First-principles data

| formula | space group | system | functional | remark | result |
|---|---|---|---|---|---|
| amorphous In-Ga-O with In:Ga = 1:5 | - | In atom (neighbours O at 2.01, 2.05, 2.12, 2.14 and 2.35 Å; nearest metal Ga at 2.99 Å; 5.05 Å from the defect) at an O vacancy with one H 3.1 Å away (charge 0; as a hydroxyl; the missing O was bonded to 1 In and 2 Ga; the metals nearest to the vacant site are Ga at 1.5 Å, Ga at 1.5 Å, Ga at 3.0 Å, In at 3.0 Å and In at 3.4 Å) | HSE06 on r2SCAN geometries | a learned potential made the glass; this form is never the stable one in HSE06 | integrated s spin density within the atom's PAW sphere 0.008 electrons; p-electron spin moment of the atom within its PAW sphere 0.000 electrons; l = 2 spin population in the atom's PAW augmentation sphere 0.002 electrons |
| transition state of the gas-phase protolysis Hf(N(CH3)2)4 + (CH3)2NNH2 → Hf(CH3N(CH3)NH)(N(CH3)2)3 + HN(CH3)2 | - | singlet reaction channel | ωB97X-D3(BJ) | - | breaking Hf–N bond length 2.28 Å; MBO of the breaking Hf–N bond 0.55; breaking H–N bond length 1.24 Å; MBO of the breaking H–N bond 0.52; Hf-N distance (forming bond) 2.34 Å; Mayer bond order of the forming Hf-N bond 0.66 |
| fluorinated α-Al2O3 (0001) surface bearing 15.3 bridging F atoms/nm² | - | recoil ejection of F from the surface, outermost F atom held by 2 F-Al bonds to the surface, recoil direction 50° from the outward normal with random open azimuth, 1.37 nm² cell, 0 K | DFT-r2SCAN | not checked against measurements | energy cost of removing a neutral fluorine atom with all atomic positions fixed 7.85 eV |
| O vacancy near the amorphous HfO2/amorphous SiO2 interface (model 2) | - | 5.3 Å into the amorphous SiO2 from interface 1, total charge 0, reaction: Si-Si + HF → Si-F + H-Si | r2SCAN+rVV10 | one path at one site in one model; not checked against measurements | Ea,fwd 1.20 eV; Ea,rev 3.34 eV; ΔE_rxn -2.13 eV |
| single W adatom on monolayer h-BN under 1.5% of biaxial tension | - | - | r2SCAN+rVV10 | functionals disagree on its spin | minimum adatom–N distance in the ground-state adsorption geometry 2.67 Å; vertical adatom height in the most favourable adsorption site, referenced to the clean surface's outermost atom 2.67 Å; Bader charge in the ground-state adsorption site 0.09 e; magnitude of the Hirshfeld atomic spin population N↑ − N↓ of the adatom at the minimum-energy site 5.52 μB |
| dissociation step H2(a) → 2 H(a) over Ir(211) with an acac surface density of 2.2 nm⁻² | - | 1.82 nm² cell, acac: acetylacetonate | rev-vdW-DF2 | this method missed its lab check on clean surfaces' barriers; it may split as it lands; the saddle is mainly another motion than the bond's breaking | forward activation barrier from the adsorbed reactant 0.20 eV |
| Nb2N | P-31m | vacancy-mediated migration of Na, on the Nb sublattice, in a pair with one Nb vacancy | PBEsol on r2SCAN geometries | not checked against measurements | solute–vacancy binding enthalpy at 0 K (positive when the pair is bound) 0.41 eV |
| monoclinic ZrO2 | P21/c | Se atom occupying an O lattice site, charge -1, spin 1/2, on the O site with 3 Zr at a mean 2.09 Å, about C1 symmetry, nucleus: Zr with 7 O at 2.04 to 2.34 Å and 1 Se at 3.42 Å, 4.03 Å from the atom with the most spin | r2SCAN on HSE06 geometries | hardly checked against measurements for such a metal; the orbital term is left out, and may be large; the isotropic part lacks core polarization; in a test radical the isotropic part was over 25% off the all-electron value | ⁹¹Zr dipolar hyperfine term T (A∥ = a_iso + 2T) 0.98 MHz |
| aqueous oxidation of the Si-Si bond of Si(NH2)3-SiH3 (a cluster model of silicon-rich nitride) by H2O2 | - | 3 extra explicit H2O, [etchant] = 1 M, multistep oxidation pathway | B3LYP-D4/C-PCM | this method missed its lab check | Gibbs free energy rise ΔG (25 °C, between the two barrier-defining points of ωB97M-V) 48.4 kJ/mol |
| 3C-SiC | - | Rh atom occupying a Si lattice site, 3C polytype, charge 0, spin 1/2, about C3v symmetry, nucleus: C with 3 Si at 1.87 to 1.89 Å and 1 Rh at 1.99 Å, 1.99 Å from the atom with the most spin, mean of 3 alike | DFT-HSE06 | - | principal ¹³C hyperfine coupling constant of smallest magnitude 5.11 MHz; ¹³C hyperfine tensor eigenvalue with the second-largest absolute value -5.86 MHz; ¹³C hyperfine principal value Azz (largest in magnitude) -6.65 MHz; core spin-polarisation contribution to the ¹³C Fermi contact term -2.63 MHz |
| AlN | - | B atom occupying an Al lattice site neighboring a Ge atom occupying an Al lattice site, charge 0, spin 1/2, about C1 symmetry, nucleus: N with 3 Al at 1.85 to 1.89 Å and 1 Ge at 2.03 Å, 2.03 Å from the atom with the most spin | DFT-HSE06 | this charge is never the stable one | smallest-magnitude principal value of the ¹⁴N hyperfine tensor 74.2 MHz; intermediate-magnitude principal value of the ¹⁴N hyperfine tensor 74.5 MHz; largest-magnitude principal component of the nitrogen-14 hyperfine interaction 97.7 MHz; core polarisation term of the ¹⁴N isotropic HFCC -6.55 MHz |
| In-Ga-Zn oxide (amorphous, 1:3:6 metal atomic ratio) | - | Ga atom (neighbours O at 1.84, 1.88 and 1.95 Å; H at 1.54 Å; nearest metal Zn at 2.86 Å; 1.54 Å from the defect) at an O vacancy holding one H (charge -1; as H on metal; the missing O was bonded to 2 Ga and 1 Zn; nearest metals Ga at 1.7 Å, Zn at 1.9 Å, Ga at 2.5 Å, Zn at 3.2 Å and Ga at 3.3 Å) | LAK ΔSCF on r2SCAN geometries | not checked against measurements; a learned potential made the glass; it may ionize in a larger cell; metals trap two of the electrons, and in HSE06 such forms are almost never as stable as charge +1; without the cell's charged background, about 0.2 eV higher per unit of positive charge | ΔBE(Ga 2p) relative to the Ga mean in the defect-free film -0.06 eV |
| α-cristobalite SiO2(101) surface with 4.9 single silanol groups/nm² | - | reaction O-Al(iBu)2* + NH3 → O-Al(iBu)(NH2)* + isobutane (co-reactant's ligand exchange; following O-H* + Al(iBu)3 → O-Al(iBu)2* + isobutane; the grafted Al is bonded to one O and one OH of the surface), 1.63 nm² supercell | r2SCAN+rVV10 | not checked against measurements; includes a rearrangement of the surface | pre-reaction adsorption energy (negative = energetically favorable) -1.17 eV |
| aqueous oxidation of the Si-Ge bond of SiH2-Ge on an edge of a ten-atom cage cut from silicon and capped with H, as on a (100) face, with Si elsewhere (a cluster model of SiGe) by HO2⁻ | - | 3 extra explicit H2O, [etchant] = 1 M, multistep oxidation pathway | r2SCAN-D4/SMD//B3LYP-D4 | this method missed its lab check | ΔGRC relative to isolated reactants (T = 25 °C) 18.8 kJ/mol; free energy of the Si–O bond-forming transition state TS1 relative to the isolated reactants at 25 °C 36.7 kJ/mol; ΔGIM relative to the sum of the isolated reactants (adduct intermediate, T = 25 °C) 6.2 kJ/mol; Gibbs free energy of TS2 (Ge–O bond formation, Si–Ge and O–O bond cleavage) relative to the separated reactants at 25 °C 13.7 kJ/mol; ΔG of the product complex vs. separated reactants (25 °C) -380.5 kJ/mol |
| In-Ga-Zn oxide (amorphous, 1:4:1 metal atomic ratio) | - | O atom (neighbours Ga at 1.85 Å (which has 4 O), Ga at 1.95 Å (5 O), In at 2.10 Å (5 O); 2.66 Å from the defect) at an O vacancy (charge 0; the missing O was bonded to 3 In and 1 Ga; nearest metals Ga at 1.6 Å, In at 1.8 Å, In at 2.6 Å, In at 2.7 Å and Ga at 3.2 Å), 1 eV line broadening, absolute energy scale set by the measured peak of ZnO | r2SCAN with a full core hole | such values missed their lab check; a learned potential made the glass | photon energy at which the O K-edge absorption cross section first reaches 0.25 Mb 532.05 eV; centre of gravity of the oxygen K-edge X-ray absorption spectrum over 528–548 eV 538.77 eV; position of the 1st of 3 absorption peaks at the O K edge 534.5 eV; O K-edge XAS peak position (peak 2 of 3) 539.3 eV; O K-edge XAS peak energy E_peak (3rd of 3) 542.0 eV |
| Mo(110) (clean surface) | - | ordered monolayer of the thiol C7H8S (R-SH → RS* + ½ H2, R = benzyl), molecular coverage 3.58 nm⁻², 1 per periodic cell | r2SCAN+rVV10 on rev-vdW-DF2 geometries | not checked against measurements | reaction energy per molecule relative to the uncoated surface and gas-phase molecules (negative = favorable) -3.19 eV; work function Φ of the uncoated substrate 4.76 eV |